Calculated properties

crystal, symmetry, system, method, remark, calculated band gap [eV], lab value
Zn2SO4, P2/c, -, DFT-PBE, -, 2.52, -
CdSnO3, R32, +3% biaxial strain in the (0001) plane, PBE+D3(BJ), doubtful: the gap is so narrow that the bands may be crossed or inverted, 0.03, unstrained CdSnO3 (perovskite): band gap = 3.0 eV
zinc blende cadmium sulfide, "F4̄3m, cubic", -2% [001] uniaxial strain, HSE06@PBE, -, 1.98, "unstrained CdS (sphalerite, F-43m): band gap = 2.42 eV (298 K)"
SnS₂ (tin disulfide), -, isolated sheet, WC, -, 1.53, -